Formula	System	Functional	Remark	Thermochemical reaction threshold ΔE(0 K) [eV]
gas-phase dissociative electron attachment e⁻ + GaMe(NHtBu) → GaMe + NHtBu⁻	-	PBE0-D3(BJ)//ωB97X-D3(BJ)	not checked against measurements	1.26
the gas-phase dissociative electron attachment e⁻ + GeCl3(O2CH) → GeCl2(O2CH)⁻ (rearranged) + Cl	-	PBE0-D3(BJ)//ωB97X-D3(BJ)	not checked against measurements	-0.13
the gas-phase dissociative ionization e⁻ + V(O)Me → VO + CH3⁺ + 2 e⁻	-	r2SCAN-D4//ωB97X-D3(BJ)	not checked against measurements	12.34
gas-phase dissociative electron attachment e⁻ + SnMe2(SiH3) → SnMe(SiH3) + CH3⁻	-	r2SCAN-D4//ωB97X-D3(BJ)	not checked against measurements	1.89
the gas-phase ion-pair formation e⁻ + IrI(CO)2 → Ir(CO)2⁺ + I⁻ + e⁻	-	PBE0-D3(BJ)//ωB97X-D3(BJ)	not checked against measurements; a ground state's spin is unsure	8.40
gas-phase dissociative electron attachment e⁻ + AuMe(NH3) → Au(NH3)⁻ (as loosely held pieces) + CH3	-	r2SCAN-D4//ωB97X-D3(BJ)	not checked against measurements	1.37
the gas-phase dissociative electron attachment e⁻ + Cu(acac)(NCMe) → Cu(acac)⁻ + MeCN	NCMe: acetonitrile, acac: acetylacetonato	B2GP-PLYP-D3(BJ)//ωB97X-D3(BJ)	not checked against measurements	0.98
gas-phase dissociative electron attachment e⁻ + InMe(acac) → InMe + acac⁻	acac: acetylacetonato	r2SCAN-D4//ωB97X-D3(BJ)	not checked against measurements	-0.15
the gas-phase dissociative ionization e⁻ + SiHBr2 → SiHBr⁺ + Br + 2 e⁻	-	CCSD(T)//ωB97X-D3(BJ)	not checked against measurements	11.59
the gas-phase dissociative ionization e⁻ + InCl(OH)2 → In(OH)2⁺ + Cl + 2 e⁻	-	B2GP-PLYP-D3(BJ)//ωB97X-D3(BJ)	not checked against measurements	11.42
loss of a neutral Hf atom on electron ionization of gaseous Hf(NH₃) to leave NH₃⁺ and 2 free electrons	-	r2SCAN-D4//ωB97X-D3(BJ)	not checked against measurements; an atom's spin-orbit lowering may be too small	10.65
the gas-phase dissociative electron attachment e⁻ + GeMeF2 → GeMeF + F⁻	-	CCSD(T)//ωB97X-D3(BJ)	not checked against measurements	0.52